## hexagonal Ti4Al3 (P6/mmm), uniaxially strained by +2% along [11-20]
LDA results
electronic density of states near the Fermi level (within about 0.2 eV): 0.618 states/eV per atom

## hexagonal FeZn2Al6 (P-62m), +0.5% biaxial strain parallel to (0001)
r2SCAN results
electronic density of states near the Fermi level (within about 0.2 eV): 0.372 states/eV per atom
strain-induced change in total energy: 0.509 meV per atom
⟨σ_∥⟩ (tension positive): 1.185 GPa

## tetragonal PdNi2Sn (P4/mmm)
TASK results
electronic density of states near the Fermi level (within about 0.2 eV): 0.531 states/eV per atom
Fermi velocity averaged over the Fermi surface: 1.849 10⁵ m/s

## cubic K2TaAlO6 (Fm-3m), uniaxially strained by -1.5% along [001]
r2SCAN results
electronic density of states near the Fermi level (within about 0.2 eV): 0.583 states/eV per atom
strain-induced change in total energy: 2.275 meV per atom
uniaxial stress (+ tensile, − compressive): -4.216 GPa

## tetragonal ScFeC2 (P4/nmm)
mBEEF results
electronic density of states near the Fermi level (within about 0.2 eV): 0.382 states/eV per atom
spin polarisation near the Fermi level: -26.17 %
maximum atom-resolved spin moment: 1.831 Bohr magnetons

## MgZr3N4 (I4/mmm)
WC results
electronic density of states near the Fermi level (within about 0.2 eV): 0.225 states/eV per atom

## orthorhombic WTe2 (Cmce), fixed MnTe2 cell
LDA results
electronic density of states near the Fermi level (within about 0.2 eV): 0.544 states/eV per atom

## antiperovskite Sc3InN, +1.5% [001] uniaxial strain, lateral dimensions fixed
vdW-DF-cx results
electronic density of states near the Fermi level (within about 0.2 eV): 0.480 states/eV per atom
strain-induced change in total energy: 2.801 meV per atom
uniaxial stress (+ tensile, − compressive): 3.223 GPa